Task: estimate the HSE06 result for Ge7SSe3Te3 [Cm].
Answer: calculated widest gap near the Fermi level 0.814 eV and calculated gap between filled and empty levels 0.814 eV

Task: estimate the DD-RSH-CAM result for lithium niobite (LiNbO2).
Answer: calculated widest gap near the Fermi level 2.573 eV and calculated gap between filled and empty levels 2.573 eV

Q: What does DSH give for a neutral Tl vacancy (V_Tl) in Cs2TlCl5 [I4mm] (32-atom cell) (remark: doubtful)?
A: The calculated widest gap near the Fermi level is 3.149 eV.

Task: estimate the HSE06 result for N substituting for C (site 3 of 8) in Ti3Si5C8 [Pm] (1 in 16).
Answer: calculated widest gap near the Fermi level 1.509 eV, calculated gap between filled and empty levels 0.239 eV, net spin moment of the cell 1 μB and largest spin moment on one atom 0.135 μB

Task: estimate the OFR2 result for Ge substituting for C (site 1 of 2) in NaLaC2O6 [Pmc21] (1 in 8).
Answer: calculated widest gap near the Fermi level 4.068 eV and calculated gap between filled and empty levels 4.068 eV

Q: What does HSE06 give for Ga incorporated on the Al sublattice (Ga_Al) (site 2 of 3) in ordered In0.4Al0.6P [Cm] (1 in 9)?
A: The calculated widest gap near the Fermi level is 2.236 eV and the calculated gap between filled and empty levels is 2.236 eV.

Q: What does revM11 give for a neutral Mg vacancy (site 2 of 4) in MgZnSe2 [Cm] (32-atom cell) (remark: doubtful: the run may have ended in a false, metastable or unconverged electronic or spin state)?
A: The calculated widest gap near the Fermi level is 1.564 eV and the calculated gap between filled and empty levels is 0.000 eV.

Task: estimate the r2SCAN+D4 result for ordered Cd0.75Hg0.25S [Pm].
Answer: calculated widest gap near the Fermi level 1.099 eV and calculated gap between filled and empty levels 1.099 eV